Calculated properties

DFT-LDA predicts that SnSi2S (Cm) (at 1.5 GPa) has a near-Fermi-level density of states (DOS, window half-width ≈ 0.4 eV) of 0.302 states/eV per atom.
DFT (PBEsol) predicts that TeZn (Cmcm) (remark: doubtful) has a near-Fermi-level density of states (DOS, window half-width ≈ 0.4 eV) of 0.287 states/eV per atom.
DFT (PBEsol) gives Al₁₁In (Amm2) a near-Fermi-level density of states (DOS, window half-width ≈ 0.4 eV) of 0.398 states/eV per atom.
PBE+D3(BJ) gives AlB3N3P (Cm) (-1.5% uniaxial strain along [001]) a near-Fermi-level density of states (DOS, window half-width ≈ 0.4 eV) of 0.111 states/eV per atom.